At the r2SCAN meta-GGA level, YMgPdIn in F-43m, no. 216 shows an In 5p orbital occupancy per atom of 2.7 and a DOS-weighted average of E − E<sub>F</sub> over occupied In 5p states of -2.19 eV.
According to r2SCAN meta-GGA, VCo<sub>5</sub>Ga<sub>4</sub> in P4/mmm, no. 123 has a V 3d orbital occupancy per atom of 3.9, a DOS-weighted average of E − E<sub>F</sub> over occupied V 3d states of -2.41 eV, a Co 3d orbital occupancy per atom of 7.9, a DOS-weighted average of E − E<sub>F</sub> over occupied Co 3d states of -2.06 eV, a Ga 4s orbital occupancy per atom of 1.1 and a DOS-weighted average of E − E<sub>F</sub> over occupied Ga 4s states of -7.71 eV.
At the r2SCAN meta-GGA level, YCm<sub>5</sub>N<sub>6</sub> in C2/m, no. 12 shows a N 2p orbital occupancy per atom of 4.0 and a DOS-weighted average of E − E<sub>F</sub> over occupied N 2p states of -2.84 eV.
At the r2SCAN meta-GGA level, distrontium cuprate in Immm, no. 71 shows a Cu 3d orbital occupancy per atom of 9.3, a normalized first moment of the occupied Cu 3d projected density of states about the VBM of -2.94 eV, an O 2p orbital occupancy per atom of 5.3 and a normalized first moment of the occupied O 2p projected density of states about the VBM of -2.67 eV.